DFT results

Within DD-PBE0 on HSE06 geometries, N on O's site in rutile GeO2 (P42/mnm) (charge 0, spin 1/2, about C2v symmetry, nucleus: N with 3 Ge at 1.91 to 1.93 Å, part of the defect and with the most spin) is found to have an isotropic part of the nitrogen-14 hyperfine tensor of 34.0 MHz, a ¹⁴N anisotropic hyperfine constant b (A∥ = a + 2b) of 42.4 MHz, a ¹⁴N nuclear quadrupole coupling constant of 3.90 MHz and a N↑ − N↓ in the atom's Voronoi cell of 0.900 electrons.

Within ωB97M-V/SMD//B3LYP-D4, the aqueous cleavage of the Si-H bond of Si(OH)3-H by F⁻ (3 further explicit waters, etchant at 1 mol/L, associative path) (remark: this method missed its lab check) is found to have an electronic energy of the entrance-channel complex relative to the separated-reactant asymptote of -62.5 kJ/mol, a ΔE‡_el (separated reactants → TS1, Si-F bond formation) of -38.0 kJ/mol, a ΔEel (separated reactants → INT1 adduct) of -50.9 kJ/mol, a ΔE(TS2, Si–H cleavage) relative to separated reactants of 9.2 kJ/mol, an electronic energy of the second intermediate (bond cleaved, new group on the central atom) relative to the separated reactants of -11.9 kJ/mol and an electronic energy change from the separated reactants to transition state 3 (hydrogen transfer) of -7.9 kJ/mol.

Within r2SCAN with HSE06 band edges, a Ni substitutional on Zr in t-ZrO₂ (remark: less sure for a partly filled d or f shell; an unsure finite-size correction; a charge may not be stable; the host's gap may be too narrow; this method missed its lab check) is found to have an ε(6+/5+) − Ev of 0.69 eV and an Ec − ε(6+/5+) of 5.02 eV.

Within DD-RSH-CAM, Nb on C's site in C (Fd-3m) is found to have an upper limit of the stable charge-state range of 1 e and a minimum stable charge state of -1 e.

gaseous IrCl3Br (name: bromotrichloroiridium) was studied in ωB97X-D3(BJ) (remark: a ground state's spin is unsure), where its zero-point vibrational energy (ZPVE) equals 0.128 eV, its lowest normal-mode frequency (harmonic) equals 42 cm-1 and its maximum harmonic wavenumber ν̃_max equals 412 cm-1.

Within DFT (r2SCAN), the Zr vacancy on Al-terminated L12 Al3Zr(110) (unreconstructed surface, lowest-energy termination) (remark: not checked against measurements) is found to have an effective formation energy (stoichiometric bulk reference, 300 °C) of 1.38 eV.

oxygen vacancy in amorphous indium–gallium oxide (In:Ga atomic ratio 1:5) (180-atom supercell, sample 5) was studied in HISS + transition-state theory with r2SCAN prefactors (remark: a learned potential made the glass; not checked against measurements), where its lg(D / cm² s⁻¹) at 100 °C for q = +2 equals -23.4, its lg(D / cm² s⁻¹) at 200 °C for q = +2 equals -18.5, its lg(D / cm² s⁻¹) at 300 °C for q = +2 equals -15.4 and its lg(D / cm² s⁻¹) at 400 °C for q = +2 equals -13.3.

Within r2SCAN+rVV10, SiH3(NEt2) adsorbed on bare Rh(111) (coverage 1.01 per nm², reacted: split into SiC4H10N (on Rh) and 3 × H (on Rh), 3 Si-H bonds opened) (remark: this method missed its lab check) is found to have a reactive chemisorption energy, gas-phase reference (negative = exothermic) of -4.70 eV.

Within DFT (r2SCAN), vacant O site near the boundary between non-crystalline Al₂O₃ and non-crystalline InGaZnO₄ (3.8 Å into a-InGaZnO₄ from interface 1, 3 Ga neighbors, EF = E_VBM(a-InGaZnO₄), O₂ molecule reference) (remark: one site in one model; not checked against measurements) is found to have a defect formation energy in charge state 0 of 4.46 eV.

A complex of an Al substitutional on Si and an interstitial H atom in beta-Si₃N₄ (charge -1, spin 1/2, about Cs symmetry, nucleus: Si with 4 N at 1.73 to 1.74 Å, 2.71 Å from the atom with the most spin) was studied in DD-PBE0 on HSE06 geometries (remark: this charge is never the stable one; the isotropic part lacks core polarization), where its ²⁹Si a_iso equals -1.82 MHz and its axial component b of the ²⁹Si hyperfine tensor (A∥ = a + 2b) equals -0.46 MHz.

The reaction O-H* + Hf(MeCp)2Me(OMe) → O-Hf(MeCp)2Me* + MeOH (Hf(MeCp)2Me(OMe) = methoxo(methyl)bis(methylcyclopentadienyl)hafnium) on a-SiO₂ slab with 4.1 surface OH per nm² (surface cell area 1.45 nm²) was studied in HSE06-D3(BJ)//r2SCAN+rVV10 (remark: not checked against measurements; one patch of a glass that a learned potential made; the reference surface relaxed to a lower form; the slab has a lower form), where its E(adsorbed products) − E(separated reactants) equals -1.28 eV, its reaction energy between isolated reactants and isolated products equals -1.27 eV and its E_des of the gaseous product equals 0.02 eV.

Within DFT (r2SCAN), an O atom (bonded to 3 In and 1 Ga; 3.26 Å from the defect) at an O vacancy holding one H (charge -1; as H on metal; the missing O was bonded to 1 In and 2 Ga; nearest metals Ga at 1.9 Å, Ga at 2.1 Å, In at 2.2 Å, In at 3.5 Å and Ga at 3.7 Å) in amorphous In-Ga-O with In:Ga = 1:1 (remark: not checked against measurements; a learned potential made the glass; metals trap two of the electrons, and in HSE06 such forms are almost never as stable as charge +1; without the cell's charged background, about 0.2 eV higher per unit of positive charge; with the core hole its sign may differ) is found to have an O 1s XPS binding energy shift (initial-state approximation) referenced to the mean of all O sites in the defect-free film of 0.19 eV and an O 1s binding energy shift in the initial-state approximation, relative to the same atom without the defect of 0.00 eV.

Within DD-PBE0, N on O's site in amorphous In-Zn oxide (In:Zn = 5:1) (at an O site originally bonded to In at 2.06 Å, In at 2.13 Å, In at 2.24 Å) (remark: a learned potential made the glass; not checked against measurements, and a related check on crystals missed; one site in one model) is found to have an energy of the oxygen vacancy filling reaction with half a molecule of N₂ (defect charge 0 unfilled and -1 filled, Fermi level at the conduction band minimum, negative if favoured) of 1.17 eV.

Within LAK + defect scattering theory, a substitutional Ga dopant in Ru (P6₃/mmc) is found to have an isotropic average of the dilute-limit defect resistivity per at.% of 7.18 μΩ cm per at.%.

the gas-phase electron-impact dissociative ionization e + SiOBr → SiBr⁺ + O + 2e was studied in PBE0-D3(BJ)//ωB97X-D3(BJ) (remark: not checked against measurements), where its thermodynamic threshold (T = 0 K) equals 12.88 eV.

the HF adsorbate on a Ni/Si-terminated NiSi(010) slab (bulk axes b < a < c) was studied in optB88-vdW//rev-vdW-DF2 (remark: the same calculation in rev-vdW-DF2 missed its lab check on binding energies), where its free energy of adsorption with harmonic vibrational contributions at 200 °C and 10 Pa equals 0.70 eV, its free energy of adsorption with harmonic vibrational contributions at 300 °C and 10 Pa equals 0.88 eV and its free energy of adsorption with harmonic vibrational contributions at 400 °C and 10 Pa equals 1.06 eV.